Q: What does r2SCAN give for the (001) surface plane of AgCuSn [No. 139] (12.8 Å slab)?
A: The theoretical band gap is 0.0 eV.

Task: estimate the r2SCAN result for the (001) surface plane of ThGeO$_{4}$ [No. 88] (11.5 Å slab).
Answer: theoretical band gap 4.5 eV

Task: estimate the PBE result for CdAlGaSe$_{4}$ [No. 5].
Answer: theoretical band gap 1.7 eV

Q: What does LDA give for an atomically thin sheet of HfSeTe [No. 156] (3 monolayers)?
A: The theoretical band gap is 0.0 eV.